First-principles data

compound & symmetry & system & functional & remark & result \\
\hline
orthorhombic HfSnO$_4$ & No. 65 & - & SevenNet-0 (machine-learned potential) & - & G$_H$ 85.13 GPa; Hill Young's modulus E$_H$ 220.9 GPa; ν$_H$ 0.297; longitudinal acoustic velocity (polycrystalline average) 6.112 km/s; v$_t$ (polycrystal) 3.283 km/s; Debye temperature derived from elastic moduli 468.3 K \\
tetragonal CrPO$_5$ & No. 85 & 2D form, 1 layer & r2SCAN+rVV10 & - & magnetization M 0.1 μB/atom \\
tetragonal SrAgCuGe$_2$ & No. 119 & neutral Ag$_{\mathrm{i}}$ center, 25-atom cell, from the pure elements & OFR2 & doubtful: it includes the strain energy of another functional's geometry & defect formation energy 1.5 eV \\
monoclinic TaNi$_5$ (1 0 0) & No. 12 & 3.8 Å film & PBEsol & - & workfunction 4.8 eV \\
tetragonal Sc$_2$IrO$_6$ & No. 136 & - & OFR2 & - & D(E) averaged from about 0.4 eV below to about 0.4 eV above E$_F$ 0.603 states/eV per atom \\
monoclinic K$_2$CdSbH (0 1 0) & No. 11 & 9.6 Å film & mBEEF & - & ionization potential (IP) 3.6 eV \\
tetragonal ordered In$_{0.8}$Al$_{0.2}$As & No. 82 & - & r2SCAN & - & conduction-band effective mass 0.04 m₀ \\
monoclinic RuPtO$_4$ & No. 14 & neutral N$_{\mathrm{i}}$ center, 24-atom cell, from the pure elements & optB88-vdW & doubtful: it includes the strain energy of another functional's geometry & defect formation energy 3.1 eV \\
trigonal RuCoCu$_2$Al$_6$ & No. 156 & neutral H$_{\mathrm{i}}$ center, 30-atom cell & r2SCAN+rVV10 & - & D(E) averaged from about 0.4 eV below to about 0.4 eV above E$_F$ 0.312 states/eV per atom \\
monoclinic Sr$_2$YO$_3$ & No. 12 & - & HSE06 & - & D(E) averaged from about 0.4 eV below to about 0.4 eV above E$_F$ 0.203 states/eV per atom \\
rhombohedral Ba$_3$CaNi & No. 166 & Cu$_{\mathrm{Ni}}$ center, 1 in 7 & PET-OMat-S (machine-learned potential) & - & substitution energy E$_{sub}$ 0.0 eV \\
orthorhombic Zn$_2$ZrGe$_2$ (0 0 1) & No. 63 & 9.5 Å film & r2SCAN+D3(BJ)-ATM & - & D(E) averaged from about 0.2 eV below to about 0.2 eV above E$_F$ 0.442 states/eV per atom \\
tetragonal Pt$_2$PdCu$_3$ (1 1 0) & No. 123 & 5.8 Å film & LDA & doubtful: it includes the strain energy of another functional's geometry & surface energy σ 2.4 J/m² \\
hexagonal Ti$_2$C & No. 189 & - & r2SCAN & - & crystal density 5.147 g/cm³; mean nearest-neighbour distance 2.328 Å; a 6.111 Å; c 3.225 Å; mean nearest-neighbour (NN) distance of carbon for a coordination number of 9 2.381 Å \\
monoclinic HgGa$_2$Se$_2$Te$_2$ & No. 5 & neutral Va$_{\mathrm{Se}}$ center, 35-atom cell, from the pure elements & PBEsol & - & defect formation energy 2.1 eV \\
cubic Sb$_5$Se$_8$ & No. 216 & Cl$_{\mathrm{Se}}$ center (3-fold site), 1 in 32 & r2SCAN+SOC & doubtful: the cells may differ in a second way, such as a distortion that only some of them made, so their differences needn't come from the stated change & D(E) averaged from about 0.4 eV below to about 0.4 eV above E$_F$ 0.303 states/eV per atom \\
tetragonal La$_5$RuSe$_4$ (1 0 0) & No. 87 & 9.5 Å film & PET-OMAD-S (machine-learned potential) & - & surface energy σ 0.7 J/m² \\
tetragonal NbPd$_5$Al & No. 123 & neutral Pd$_{\mathrm{Al}}$ center, 28-atom cell & r2SCAN & - & average outward breathing displacement of the defect's nearest neighbours 0.073 Å; maximum host-atom displacement 0.088 Å \\
rhombohedral Pt$_2$NiAl$_3$ & No. 160 & Ga$_{\mathrm{Al}}$ center (site 2 of 3), 16.7% Ga & PBEsol & - & D(E) averaged from about 0.4 eV below to about 0.4 eV above E$_F$ 0.495 states/eV per atom \\
CdGa2GeO6 & C2/c & (001) surface, 7.9 Å film & PBEsol & - & ionization potential (IP) 6.7 eV \\
full-Heusler MnFe$_2$Si & - & Pd$_{\mathrm{Si}}$ center, 1 in 8 & r2SCAN+rVV10 & - & D(E) averaged from about 0.4 eV below to about 0.4 eV above E$_F$ 0.939 states/eV per atom; spin polarization near E$_F$ -28.10 %; total spin moment per cell 51.64 μ_B; maximum local spin moment 2.634 μ_B \\
hexagonal BaIr & No. 194 & neutral Va$_{\mathrm{Ir}}$ center (site 1 of 2), 32-atom cell & r2SCAN & - & average outward breathing displacement of the defect's nearest neighbours 0.194 Å; maximum host-atom displacement 0.194 Å \\
Y6Ag4AlGa & I4/mmm & - & optB88-vdW & - & D(E) averaged from about 0.4 eV below to about 0.4 eV above E$_F$ 0.786 states/eV per atom \\
tetragonal Sc$_2$Cu$_2$Sn (1 0 0) & No. 127 & 7.1 Å film & r2SCAN+SOC & - & workfunction 3.5 eV \\